DFT results

## α-cristobalite SiO2(101) with 4.9 single silanols per nm², band of the Si-O stretch of OH bonded to Si (mixed with the motion of the slab's own bonds; 2 modes per cell) at the reacting site before the step O-HfI3* + H → O-HfI2* + HI (earlier: HfI4 binds at O-H and loses I as HI), 1.6 nm² cell
PBEsol results
remark: not checked against measurements; rough, from few k-points
IR intensity per cell summed over both in-plane directions: 72 km/mol